Calculated properties

gas-phase reaction In(OiPr) → InH + Me2CO by ωB97M-V (remark: not checked against measurements; the saddle lies below the separated products) → one-step entropy change on activation at 298 K and 1 bar -11 J/(mol K)
ZnInGaO4 (R3m), Ce on Ga's site, ordered model, charge +1, no free-carrier scattering, 1e20 defects/cm³, 300 K, relaxation-time approximation by PBEsol (partly with r2SCAN force constants) + T-matrix and Boltzmann transport (remark: the same calculation in r2SCAN missed its lab check on dopants that give free carriers; the defect's scattering is probably a little low; the real, disordered material conducts heat much less well) → frequency up to which the spectral thermal conductivity integrates to 50% of κ_lat 1.3 THz, mean free path below which phonons carry 50% of the heat 230 nm
Y substituting for Hf in a Mo(110)/monoclinic HfO2(010)/Mo(110) stack, interface #1, 2.6 Å from the electrode's outermost atomic layer, first shell of 1 Mo and 5 O, 9.4×10¹³/cm² by HSE06 hybrid DFT (remark: one site in one model) → ΔN_Bader of the electrode due to the defect (positive for electrons gained) -0.24, Q_Bader(Y) 2.10 e
single Al adatom at a B-type step on Al(111) with Cu in every other edge site by transition-state theory on r2SCAN+rVV10 (remark: this method missed its lab check on barriers; the added element's arrangement is assumed) → per-path rate constant for hopping along the foot of the step at 25 °C 62000 s⁻¹, per-path rate constant for hopping along the foot of the step at 100 °C 2.3e+06 s⁻¹, per-path rate constant for hopping along the foot of the step at 250 °C 1.4e+08 s⁻¹, per-path rate constant for hopping along the foot of the step at 400 °C 1.3e+09 s⁻¹
tungsten mononitride (WN) (Pm-3m), palladium-on-tungsten substitution by r2SCAN meta-GGA (remark: not checked against measurements) → heat of solution of palladium (references: bulk Pd and bulk W) 3.36 eV
gallium(III) phosphide (GaP), complex of an interstitial hydrogen atom and a nitrogen-on-phosphorus substitution, charge +1, C3v symmetry, local vibrational mode: the highest of 4, mainly a stretch of N-H by r2SCAN meta-GGA → single-mode anharmonic fundamental ν01 3160 cm^-1, anharmonic v = 0 → 2 transition wavenumber 6147 cm^-1, anharmonic fundamental wavenumber with deuterium substituted for hydrogen 2340 cm^-1, anharmonic isotopic frequency ratio ν_H/νD 1.350, anharmonic frequency shift relative to the harmonic value -5.0 %
Ga dangling bond with three N back-bonds plus an added Cl atom near the interface between SiO2 and the polar faces of GaN, distance from interface 1 0.6 Å, within GaN, (0001) Ga-face in contact with SiO2 by HISS (remark: one site in one model; the site was built around H, so may be tight; a lower structure may be missing; the passivant doesn't stay bonded at the defect; the defect moves or rebonds away from this site; not checked against measurements) → chlorine binding energy (positive when bound, relative to the free atom) for a charge-conserving reaction at q = 0 3.88 eV, chlorine binding energy (positive when bound, relative to the free atom) for a charge-conserving reaction at q = -1 4.02 eV, energy released on binding a free Cl atom with the Fermi level in the middle of the GaN band gap 2.50 eV, energy released on binding a free Cl atom with the Fermi level at the bottom of the GaN conduction band 3.89 eV
aluminium nitride (AlN), cobalt-on-aluminum substitution, net charge: +1, number of unpaired electrons: 5 by r2SCAN meta-GGA → distance of the cobalt atom from its nominal lattice position 0.00 Å
pristine Au(111), ordered monolayer of the alkyne C14H26 (R-C≡CH → RCC* + ½ H2, R = dodecyl), coverage 3.92 molecules nm⁻², 2 per surface cell by BEEF-vdW on rev-vdW-DF2 geometries (remark: not checked against measurements; without the herringbone reconstruction) → energy change per molecule on reaction of the gas with the uncoated surface (negative if energy is released) 0.02 eV, work function of the unfunctionalized surface 5.39 eV
bare Ni(111), ordered monolayer of the phosphonic acid C18H39O3P (R-PO(OH)2 → RPO3H* + ½ H2, R = octadecyl), 3.85 molecules per nm², 1 per cell by rev-vdW-DF2 (remark: not checked against measurements) → energy change per molecule on reaction of the gas with the uncoated surface (negative if energy is released) -2.81 eV, monolayer formation energy per unit area from the uncoated surface and the gas (negative if favourable) -10.8 eV/nm², work function of the unfunctionalized surface 5.39 eV
amorphous InGaO_x (In/Ga = 1/5), O atom (bonded to 2 In and 1 Ga; to 1 In and 2 Ga without the defect; 3.38 Å from the defect) at an O vacancy (charge +2; the missing O was bonded to 2 Ga; nearest metals Ga at 2.7 Å, Ga at 2.7 Å, Ga at 2.9 Å, Ga at 2.9 Å and Ga at 3.4 Å) by r2SCAN meta-GGA (remark: not checked against measurements; a learned potential made the glass; includes a lasting rearrangement of the glass; without the cell's charged background, about 0.2 eV higher per unit of positive charge; with the core hole its sign may differ) → initial-state O 1s core-level shift (CLS) from the mean O binding energy in the defect-free film -0.32 eV, O 1s BE shift (initial state only, same atom, defective minus pristine) -0.76 eV
gaseous SnHMe3, name: hydridotrimethyltin by binary-encounter-Bethe (BEB) theory on G0W0 levels//ωB97X-D3(BJ) (remark: not checked against measurements) → peak position of the electron-impact ionization cross section 66 eV
amorphous GaZnO_x (Ga/Zn = 1/2), Zn atom (bonded to 4 O at 1.93 to 2.10 Å), defect-free, melt-quenched sample 3 by HSE06 on r2SCAN geometries (remark: such values missed their lab check; a learned potential made the glass) → C_Q (e²qQ/h) of ⁶⁷Zn 20.8 MHz
reaction Sc(N(CH3)2)3* → Sc(CH3NCH2)(N(CH3)2)2* + H* on Al/Sc-terminated Al3Sc(111) precovered with 6.9 CH3 per nm², slab area 2.03 × 10⁻¹⁴ cm² per cell by harmonic transition-state theory on r2SCAN+rVV10//rev-vdW-DF2 (remark: the same calculation in rev-vdW-DF2 missed its lab check on clean surfaces' barriers; may be too fast, as any rise to the separated fragments isn't counted) → decadic logarithm of the forward rate coefficient in s⁻¹ at 200 °C -0.3, decadic logarithm of the forward rate coefficient in s⁻¹ at 300 °C 2.0, decadic logarithm of the forward rate coefficient in s⁻¹ at 400 °C 3.7, log10 of the probability of reaction per impinging gas molecule at 300 °C, provided the layer does not block it -4.7
HfZrO4 (Pc), Sc on Hf's site next to Ta on Hf's site, polar orthorhombic phase, Hf and Zr in alternate (001) planes, charge +1, spin 1/2, about C1 symmetry, nucleus: Ta with 7 O at 1.92 to 2.24 Å, part of the defect, 4.35 Å from the atom with the most spin by HSE06 hybrid DFT → Voronoi spin population of the atom 0.000 electrons
Si-N hydrolysis step in acidic wet etching of SiBN (modeled by the SiF3-NHBH2 cluster) with aqueous H3O⁺, 3 additional explicit water molecules, 1 M etchant, associative mechanism by LC-ωPBE-D3(BJ)/SMD//B3LYP-D4 (remark: this method missed its lab check; probably too high, as the hydronium must stay beside the bond) → relative free energy ΔG of the adduct INT3 at 25 °C with the separated reactants as reference 40.6 kJ mol⁻¹, G_rel of TS4 (Si-N scission, H transfer, T = 25 °C, isolated reactants as zero) 81.1 kJ mol⁻¹, Gibbs free energy of the product complex relative to the separated reactants at 25 °C 5.9 kJ mol⁻¹